Simulation summary

## Ga2Al2PN3 in Amm2, Amm2 order
PBE results
configurational energy (Fmm2 ordering taken as zero): 64.78 meV/atom